Simulation summary

Crystal	Space group	System	Method	Remark	Result
Zr₃GeO₈	I-42m	-	HSE06@PBE	-	calculated width of the largest electronic gap close to E_F 6.103 eV; calculated occupied-unoccupied gap 6.103 eV
chalcopyrite AgGaSe₂(110)	-	4.2 Å slab	PBEsol	-	conduction band minimum below the vacuum level 3.79 eV
ordered Sn₀.₇₅Si₀.₂₅O₂	Cmmm	neutral oxygen vacancy (VO) (next to 1 Si), 24-atom supercell, referenced to the pure elements	r2SCAN	doubtful: it includes the strain energy of another functional's geometry	formation enthalpy 4.26 eV
ordered GaTe₀.₇₅Se₀.₂₅	P3m1	bromine on the tellurium site (BrTe) (site 2 of 3), 1/12 substitution	PET-OMat-S (machine-learned potential)	doubtful: it includes the strain energy of another functional's geometry	substitution energy -0.08 eV